{"compound": "spinel Lu2MgS4", "method": "hybrid DFT (HSE06)", "calculated bandgap energy [eV]": 2.86}